Computed values

| Formula | Symmetry | System | Method | Remark | Result |
|---|---|---|---|---|---|
| MgO (magnesium oxide) | Fm-3m | complex of a B atom occupying a Mg lattice site and a H interstitial, lowest formation energy configuration for each q | r2SCAN meta-GGA | not checked against measurements | relaxation volume for q = +2, EF at the VBM 7.1 Å3; relaxation volume of the defect with charge +2, electron chemical potential at the CBM 26.7 Å3; lowest (most negative or least positive) strain derivative of the formation energy among defect orientations, (001) biaxial tension, charge state +2, Fermi level at the valence band maximum -126 meV/%; maximum dE_f/dε over defect orientations for biaxial tensile strain in the (001) plane, q = +2, EF at the VBM -91 meV/%; rate of change of the formation energy with uniaxial-stress tensile strain along [110], q = +2, Fermi energy at the valence band edge, lowest value over orientations -85 meV/%; maximum strain derivative of the defect formation energy over orientations, uniaxial tension along [110], charge state +2, Fermi level at the VBM -2 meV/% |
| wurtzite gallium nitride | - | complex of a B atom occupying a Ga lattice site and a B atom occupying a Ga lattice site, lowest formation energy configuration for each q | DD-r2SCAN | not checked against measurements | relaxation volume for q = +1, EF at the VBM -18.5 Å3; relaxation volume of the defect with charge +1, electron chemical potential at the CBM -12.4 Å3; dΔE_f/dε for (001) in-plane biaxial strain (positive in tension), q = +1, εF = 0 at the VBM 280 meV/%; rate of change of the formation energy with uniaxial-stress tensile strain along [100], q = +1, Fermi energy at the valence band edge, lowest value over orientations 29 meV/%; maximum strain derivative of the defect formation energy over orientations, uniaxial tension along [100], charge state +1, Fermi level at the VBM 167 meV/% |
| zinc-blende Si0.5Ge0.5 | - | P atom occupying a Ge lattice site, ordered alloy, ground-state structure in each charge state | r2SCAN meta-GGA | not checked against measurements | relaxation volume for q = +1, EF at the VBM -4.9 Å3; relaxation volume of the defect with charge +1, electron chemical potential at the CBM -7.7 Å3; dΔE_f/dε for (001) in-plane biaxial strain (positive in tension), q = +1, εF = 0 at the VBM 33 meV/%; first derivative of the defect formation energy with respect to tensile strain, [110] uniaxial stress, q = +1, Fermi level pinned at the top of the valence band 16 meV/% |
| o-hafnium oxide | Pca2_1 | Zr interstitial, in the lowest-energy configuration along its migration path | GGA-PBEsol | depends on the cell's size; a rival form or path lies close; not checked against measurements | relaxation volume for q = +4, EF at the VBM 24.1 Å3; relaxation volume of the defect with charge +4, electron chemical potential at the CBM 31.4 Å3 |
| Ni2Si | Pnma | Pt on Ni's site, the 4c Ni site whose nearest neighbor is Si at 2.29 Å | r2SCAN meta-GGA | - | ΔV_rel, 192-site supercell 6.6 Å3; distance from the point-defect atom to the closest silicon atom 2.39 Å; Bader charge on the Pt point-defect atom -1.52 e |
| 4H-silicon carbide | P6_3mc | complex of an O atom occupying a C lattice site and an O atom occupying a C lattice site, lowest formation energy configuration for each q | HSE06 hybrid DFT | not checked against measurements | relaxation volume for q = -1, EF at the VBM 2.8 Å3; relaxation volume of the defect with charge -1, electron chemical potential at the CBM 2.4 Å3; dΔE_f/dε for (001) in-plane biaxial strain (positive in tension), q = -1, εF = 0 at the VBM -5 meV/%; rate of change of the formation energy with uniaxial-stress tensile strain along [100], q = -1, Fermi energy at the valence band edge, lowest value over orientations -8 meV/%; maximum strain derivative of the defect formation energy over orientations, uniaxial tension along [100], charge state -1, Fermi level at the VBM 4 meV/% |
| alpha-quartz silica | - | Nb atom occupying a Si lattice site, lowest formation energy configuration for each q | r2SCAN meta-GGA | not checked against measurements | relaxation volume for q = -1, EF at the VBM 20.5 Å3; relaxation volume of the defect with charge -1, electron chemical potential at the CBM 5.6 Å3 |
| rhombohedral LaAlO3 | R-3c | N on O's site next to a vacancy of O, in the lowest form on its migration path | r2SCAN meta-GGA | rough, as the host's stress is far from linear; a rival form or path lies close; not checked against measurements | relaxation volume for q = +1, EF at the VBM 1.6 Å3; relaxation volume of the defect with charge +1, electron chemical potential at the CBM 0.6 Å3 |
| GaAs (gallium arsenide) | F-43m | P_As at the (111) extrinsic stacking fault, charge state 0 | r2SCAN (VASP) | - | defect relaxation volume away from the fault, in the bulk-like region -5.0 Å3 |
| hexagonal close-packed ruthenium | - | B interstitial, in the lowest-energy configuration along its migration path | GGA-PBEsol | this method missed its lab check | relaxation volume 8.6 Å3 |
| InP (indium phosphide) | F-43m | N solute atom at an P lattice site, coherent TB on (111),, rotation-type twin, total supercell charge 0 | r2SCAN (VASP) | - | defect relaxation volume away from the fault, in the bulk-like region -24.9 Å3 |
| ordered Hf0.5Zr0.5O2 | Pc | C interstitial, ordered alloy, at the energy minimum of the migration path | HSE06 hybrid DFT | a rival form or path lies close; not checked against measurements | relaxation volume for q = -2, EF at the VBM 11.2 Å3; relaxation volume of the defect with charge -2, electron chemical potential at the CBM 7.7 Å3 |
| cubic diamond (carbon) | - | Co on a lattice site, lowest formation energy configuration for each q | r2SCAN meta-GGA | - | relaxation volume in charge state 0 7.9 Å3; (dE_f/dε_∥)_min over orientations, (001) biaxial strain, tension positive, q = 0 -458 meV/%; (dE_f/dε_∥)_max over orientations, (001) biaxial strain, tension positive, q = 0 -368 meV/%; rate of change of the formation energy with uniaxial-stress tensile strain along [110], q = 0, lowest value over orientations -298 meV/%; strain derivative of the defect formation energy for uniaxial stress along [110] (tensile strain positive), charge state 0, maximum over defect orientations -154 meV/% |
| TiAl3 | I4/mmm | interstitial N, most stable site, N next to 4 Al and 2 Ti | r2SCAN meta-GGA | rough, from a coarse k-mesh | relaxation volume 3.0 Å3 |
| Mo (molybdenum) | Im-3m | B interstitial | r2SCAN meta-GGA | - | ΔV_rel, 216-site supercell 10.1 Å3; distance from the point-defect atom to the closest molybdenum atom 1.99 Å; Bader charge on the B point-defect atom -1.10 e |
| wurtzite AlN | P63mc | Ga on Al's site next to a vacancy of Al, in the lowest form on its migration path | GGA-PBEsol | a rival form or path lies close; not checked against measurements | relaxation volume for q = -3, EF at the VBM 8.1 Å3; relaxation volume of the defect with charge -3, electron chemical potential at the CBM -11.7 Å3 |